Simulation summary

bare Cu(111) slab, surface Cu atom (bonded to 9 Cu, and to Cl of the adsorbate; level with the adsorbate-free surface's top heavy atom; one of 8 alike) beside the adsorbed product of the step MoCl4* → MoCl3* + Cl* (earlier: MoCl5 dissociates at its bond to Cl), areal coverage of 1.14 per square nanometer / r²SCAN+rVV10 (remark: the product may have lower forms) / smallest bonded Cu–Cu distance 2.46 angstrom / longest Cu-Cu bond distance 2.58 angstrom / Cu–Cl(ads) bond length 2.37 angstrom